Calculated properties

| crystal | space group | theory | result |
|---|---|---|---|
| Al2MgSiN4 | No. 121 | r²SCAN | self-trapped hole level depth 1.10 eV; hole self-trapping energy 0.36 eV |
| C5H3O5N3 | No. 33 | r2SCAN+rVV10 | self-trapped hole level depth 1.58 eV; hole self-trapping energy 0.358 eV |
| MgO | F-43m | r²SCAN | self-trapped hole level depth 1.61 eV; hole self-trapping energy 0.589 eV |
| ErSm3O6 | No. 148 | r²SCAN | self-trapped hole level depth 1.27 eV; hole self-trapping energy 0.475 eV |
| delafossite CuLaO2 | No. 166 | r²SCAN | self-trapped hole level depth 1.02 eV; hole self-trapping energy 0.42 eV |
| α-trizinc divanadate | - | r²SCAN | self-trapped hole level depth 0.55 eV; hole self-trapping energy 0.047 eV |
| chalcopyrite AgAlS2 | I-42d | r²SCAN | self-trapped hole level depth 0.29 eV; hole self-trapping energy 0.06 eV |
| inverse spinel Zn2SnO4 | Imma | r²SCAN | self-trapped hole level depth 0.95 eV; hole self-trapping energy 0.284 eV |
| rubidium cyanate (RbOCN) | No. 46 | r²SCAN | self-trapped hole level depth 1.85 eV; hole self-trapping energy 0.79 eV |
| YScO3 | Pnma | r²SCAN | self-trapped hole level depth 1.83 eV; hole self-trapping energy 0.475 eV |
| HoTiTaO6 | P21/c | r²SCAN | self-trapped hole level depth 2.00 eV; hole self-trapping energy 0.654 eV |
| K2SnO3 | Pnma | r²SCAN | self-trapped hole level depth 1.88 eV; hole self-trapping energy 0.82 eV |
| YScO4 | No. 8 | r²SCAN | self-trapped hole level depth 1.85 eV; hole self-trapping energy 0.68 eV; depth of the small hole polaron state localised on oxygen 1.85 eV |
| BaCsI3 | No. 62 | r2SCAN+rVV10 | self-trapped hole level depth 1.63 eV; hole self-trapping energy 0.513 eV |
| lithium metagermanate (Li2GeO3) | No. 36 | r²SCAN | self-trapped hole level depth 2.37 eV; hole self-trapping energy 0.898 eV |
| HfY2O5 | No. 63 | r²SCAN | self-trapped hole level depth 2.02 eV; hole self-trapping energy 0.70 eV; depth of the small hole polaron state localised on oxygen 2.02 eV |
| Mg(ClO4)2·2H2O | No. 12 | r2SCAN+rVV10 | self-trapped hole level depth 3.34 eV; hole self-trapping energy 1.486 eV |
| RbAgO2 | Cmcm | r²SCAN | self-trapped hole level depth 0.49 eV; hole self-trapping energy 0.12 eV; depth of the small hole polaron state localised on oxygen 0.49 eV |
| erbium(III) selenite (Er2(SeO3)3) | No. 2 | r²SCAN | self-trapped hole level depth 1.76 eV; hole self-trapping energy 0.642 eV |
| caesium hexafluorohafnate (Cs2HfF6) | No. 164 | r²SCAN | self-trapped hole level depth 4.73 eV; hole self-trapping energy 1.896 eV |
| NaKSe2O7 | No. 2 | r²SCAN | self-trapped hole level depth 2.46 eV; hole self-trapping energy 1.001 eV |
| Ti3Ca2O8 | No. 12 | r²SCAN | self-trapped hole level depth 2.05 eV; hole self-trapping energy 0.711 eV |
| Ge3SiO8 | No. 154 | r²SCAN | self-trapped hole level depth 2.07 eV; hole self-trapping energy 0.808 eV |
| pyroxene ZnCaGe2O6 | - | r²SCAN | self-trapped hole level depth 1.17 eV; hole self-trapping energy 0.465 eV |